DFT results

crystal; space group; case; method; remark; result
HfMnAs2O8; I-4m2; neutral vacancy on the As sublattice (site 1 of 2), supercell of 36 atoms; HSE06 hybrid DFT; not the ground state; "calculated maximum gap around the Fermi energy 1.431 eV; calculated E_gap (HOMO-LUMO) 0.000 eV; total spin magnetic moment of the cell 10 μB; maximum spin magnetic moment on a single atom 4.021 μB"
Hf3VS2Se6; Cm; -; rVV10; -; volume per atom 24 Å³/atom
LaBaNO; Pmc2_1; P incorporated on the N sublattice, dopant: P, 12.5%; HSE06 hybrid DFT; -; "calculated maximum gap around the Fermi energy 2.120 eV; calculated E_gap (HOMO-LUMO) 2.120 eV"
Ir8Cr; I4/mmm; Zn incorporated on the Ir sublattice (next to 1 Cr and 11 Ir), 1 in every 24 substituted; r2SCAN meta-GGA; -; "cell length a 8.104 Å; c lattice constant 3.810 Å; average bond length at the dopant site (12 nearest neighbors) 2.733 Å; ΔV_atom/V_atom -0.023 %"
Ti2Mg2CaO7; Imm2; neutral native Ti interstitial, supercell of 24 atoms; PBE0; doubtful: the moment doesn't fit the electron count, so bands are partly filled on this k-mesh; "calculated E_gap (HOMO-LUMO) 0.000 eV; total spin magnetic moment of the cell 3 μB; maximum spin magnetic moment on a single atom 0.814 μB"
Co5Ir(010) surface; Cm; 6.4 Å thick film; r2SCAN meta-GGA; -; calculated energy band gap 0.0 eV
VYGe(100) surface; P4/nmm; 9.6 Å thick film; GGA-PBEsol; -; "DOS within ~0.2 eV of EF 0.889 states/eV per atom; maximum spin magnetic moment on a single atom 0.000 μB"
Ag7Cu2; C2/m; neutral Ag vacancy (site 2 of 4), 36-atom cell, Cu-rich; r2SCAN meta-GGA; -; ΔEf 0.9 eV
ZrSc2N3; P-3m1; Mo incorporated on the Zr sublattice, 1 in every 4 substituted; BEEF-vdW; -; DOS within ~0.4 eV of EF 0.238 states/eV per atom
Zr2HfCN2; I4/mmm; Si incorporated on the C sublattice, 1 in every 5 substituted; HSE06 hybrid DFT; -; energy of substitution 3.9 eV
Ba2Rh3PdSb4; C222; As substituting for Sb (site 2 of 3), 1 in 12; r2SCAN meta-GGA; -; "cell length a 6.661 Å; b 6.698 Å; c lattice constant 10.43 Å; average bond length at the dopant site (4 nearest neighbors) 2.566 Å; ΔV_atom/V_atom -1.069 %"
ScSrSb(100) surface; P4/nmm; 6.8 Å thick film; PET-OMat-S (machine-learned potential); -; surface energy σ 0.7 J/m²